Computed values

Q: What does r2SCAN+rVV10 give for the etch step *TiF2 + HCl(g) → *TiF2-Cl + H (on 1 O) (HCl splitting its H-Cl bond) on TiO<sub>2</sub>(110) (rutile, fluorinated, terminal F: 5.2 nm⁻², bridging F: 5.2 nm⁻²) (Ti–O = 1.86/1.90/1.90/2.02 Å and Ti–F = 1.97/1.97 Å for one Ti of the site before the step, 1.15 nm² supercell) (remark: sensitive to the slab's thickness; the surface is metastable, as it has a lower form)?
A: The titanium-chlorine distance in the transition-state geometry, for the bond that forms is 2.64 Å, the chlorine-hydrogen distance in the transition-state geometry, for the bond that breaks is 1.62 Å and the lower bound on the imaginary frequency of the first-order saddle point is 363 cm^-1.

Task: estimate the r2SCAN+rVV10 result for the reaction TiCl2* → TiCl* + Cl* (further dissociation; following TiCl4 → TiCl3* + Cl* and then TiCl3* → TiCl2* + Cl*; the grafted Ti is bonded to four Mo of the surface) on clean Mo(110) (1.12 nm² surface cell).
Answer: transition-state interatomic distance of the Ti–Cl bond broken in the reaction 3.12 Å and minimum possible magnitude of the imaginary frequency at the saddle point 17 cm^-1